a pair of identically oriented GaSe monolayers stacked as AbbA BccB (under a vertical pressure of 2 GPa, sites lettered from the bottom, anions in capitals) was studied in HSE06-D3(BJ) on r2SCAN+rVV10 geometries (remark: not checked against measurements), where its potential step ΔV (upper minus lower vacuum) equals -29.5 mV.

Within optB86b-vdW, an antiparallel bilayer of CdI2-type ZnBr2 on PtSe2 midway between AbC AcB and AbC BaC stacking (sites lettered from the bottom, anions in capitals, strained to a common lattice) (remark: not checked against measurements) is found to have a potential step ΔV (upper minus lower vacuum) of 174.3 mV.

the AbbA BccB-stacked GaSe-type In2SeTe bilayer, upper layer Te-In-In-Se and lower layer Se-In-In-Te from the bottom (sites lettered from the bottom, anions in capitals) was studied in rev-vdW-DF2 (remark: not checked against measurements), where its potential step ΔV (upper minus lower vacuum) equals -37.7 mV, its ω_shear (rigid layers) equals 12.2 cm^-1, its rigid-layer breathing mode frequency equals 21.1 cm^-1 and its average electrostatic potential at the top-layer atoms relative to the bottom-layer atoms equals -38.0 mV.

a bilayer of GaSe-type GaInSe2 (Se-Ga-In-Se from the bottom) on SnSe2 in AbC AccA stacking (sites lettered from the bottom, anions in capitals, strained to a common lattice) was studied in rev-vdW-DF2 (remark: not checked against measurements), where its potential step ΔV (upper minus lower vacuum) equals -92.5 mV, its ω_shear (rigid layers) equals 14.1 cm^-1 and its rigid-layer breathing mode frequency equals 25.7 cm^-1.

a parallel bilayer of MgBr2 on HfSe2 in AbC BcA stacking (sites lettered from the bottom, anions in capitals, strained to a common lattice) was studied in optB86b-vdW (remark: not checked against measurements), where its potential step ΔV (upper minus lower vacuum) equals 78.3 mV, its ω_shear (rigid layers) equals 11.7 cm^-1 and its rigid-layer breathing mode frequency equals 29.2 cm^-1.

Within HSE06-D3(BJ) on r2SCAN+rVV10 geometries, a bilayer of SnSSe (S-Sn-Se from the bottom) in AbC CaB stacking (sites lettered from the bottom, anions in capitals) (remark: not checked against measurements) is found to have a potential step ΔV (upper minus lower vacuum) of 651.8 mV.

Within rev-vdW-DF2, a bilayer of GaSe-type Ga2SSe (Se-Ga-Ga-S from the bottom) on HfS2 in AbC AbbA stacking (sites lettered from the bottom, anions in capitals, strained to a common lattice) (remark: not checked against measurements) is found to have a potential step ΔV (upper minus lower vacuum) of -197.0 mV, an ω_shear (rigid layers) of 15.3 cm^-1 and a rigid-layer breathing mode frequency of 29.5 cm^-1.

Within HSE06-D3(BJ) on r2SCAN+rVV10 geometries, a bilayer of GaSe-type Ga2SSe (Se-Ga-Ga-S from the bottom) on SnS2 in AbC AccA stacking (sites lettered from the bottom, anions in capitals, strained to a common lattice) (remark: not checked against measurements) is found to have a potential step ΔV (upper minus lower vacuum) of -165.8 mV.

Within HSE06-D3(BJ) on r2SCAN+rVV10 geometries, an antiparallel bilayer of CdI2-type ZnBr2 on HfSe2 in AbC CbA stacking (sites lettered from the bottom, anions in capitals, strained to a common lattice) (remark: not checked against measurements) is found to have a potential step ΔV (upper minus lower vacuum) of 68.6 mV.

Within rev-vdW-DF2, a PtSSe (Se-Pt-S from the bottom) on ZrS2 bilayer in AbC AbC stacking (sites lettered from the bottom, anions in capitals, strained to a common lattice) (remark: not checked against measurements) is found to have a potential step ΔV (upper minus lower vacuum) of -640.3 mV, an ω_shear (rigid layers) of 21.2 cm^-1 and a rigid-layer breathing mode frequency of 34.6 cm^-1.

Within rev-vdW-DF2, an anti-aligned MgBr2-on-ZrSe2 bilayer in the AbC BaC registry (sites lettered from the bottom, anions in capitals, strained to a common lattice) (remark: not checked against measurements) is found to have a potential step ΔV (upper minus lower vacuum) of 90.8 mV, an ω_shear (rigid layers) of 12.5 cm^-1 and a rigid-layer breathing mode frequency of 30.9 cm^-1.

AbC/BcA-stacked ZrSSe over SnSe2 (S, Zr and Se planes from the bottom up) (sites lettered from the bottom, anions in capitals, strained to a common lattice) was studied in HSE06-D3(BJ) on r2SCAN+rVV10 geometries (remark: not checked against measurements), where its potential step ΔV (upper minus lower vacuum) equals -47.6 mV.

Within rev-vdW-DF2, AbC/BcA-stacked ZrSSe over HfSe2 (Se, Zr and S planes from the bottom up) (sites lettered from the bottom, anions in capitals, strained to a common lattice) (remark: not checked against measurements) is found to have a potential step ΔV (upper minus lower vacuum) of 18.4 mV, an ω_shear (rigid layers) of 9.9 cm^-1 and a rigid-layer breathing mode frequency of 30.4 cm^-1.

a bilayer of ZrSSe (S-Zr-Se from the bottom) on ZrS2 in AbC CaB stacking (sites lettered from the bottom, anions in capitals, strained to a common lattice) was studied in rev-vdW-DF2 (remark: not checked against measurements), where its potential step ΔV (upper minus lower vacuum) equals -20.2 mV.

Within HSE06-D3(BJ) on r2SCAN+rVV10 geometries, a bilayer of HfSSe (Se-Hf-S from the bottom) on HfS2 in AbC AcB stacking (sites lettered from the bottom, anions in capitals, strained to a common lattice) (remark: not checked against measurements) is found to have a potential step ΔV (upper minus lower vacuum) of 57.7 mV.

Within optB86b-vdW, a bilayer of GaSe-type Ga2SSe (S-Ga-Ga-Se from the bottom) in AbbA CbbC stacking (sites lettered from the bottom, anions in capitals) (remark: not checked against measurements) is found to have a potential step ΔV (upper minus lower vacuum) of 494.0 mV, an ω_shear (rigid layers) of 14.9 cm^-1 and a rigid-layer breathing mode frequency of 26.1 cm^-1.